Calculated properties

The (001) surface of Au4Si (space group C2221) (11.7 Å film) was studied in DFT-LDA (remark: doubtful: it includes the strain energy of another functional's geometry), where its surface energy γ equals 1.19 J/m².
a (010)-oriented La₂AlSi surface (space group Amm2, no. 38) (6.7 Å film) was studied in r2SCAN+SOC, where its surface energy γ equals 1.19 J/m².
Within DFT (r2SCAN), a (010)-oriented ordered Sc₀.₆Ga₀.₄N surface (space group Immm, no. 71) (8.9 Å film) is found to have a surface energy γ of 1.09 J/m².
The (110) surface of Pd4Cu5 (space group I4/mmm) (11.3 Å film) was studied in WC, where its surface energy γ equals 2.01 J/m².
Within MEAM (force field), a (110)-oriented Pd₄Cu surface (space group I4/mmm, no. 139) (3.9 Å film) is found to have a surface energy γ of 1.67 J/m².
a (010)-oriented IrIn surface (space group C2/m, no. 12) (4.4 Å film) was studied in DFT-LDA (remark: doubtful: it includes the strain energy of another functional's geometry), where its surface energy γ equals 1.61 J/m².
Within BEEF-vdW, a (100)-oriented Y₄CoAg surface (space group C2/c, no. 15) (8.1 Å film) (remark: doubtful: it includes the strain energy of another functional's geometry) is found to have a surface energy γ of 1.05 J/m².
Within DFT (PBEsol), a (001)-oriented Ba₂AuO₄ surface (space group I4/mmm, no. 139) (19.3 Å film) is found to have a surface energy γ of 0.54 J/m².